DFT results

RPBE//rev-vdW-DF2 predicts that RuO(Me-amd)* → Ru(Me-amd)* + O* on Ru(0001) (Me-amd: N,N'-dimethylacetamidinate) has a reaction barrier measured from the adsorbed reactant of 0.58 eV.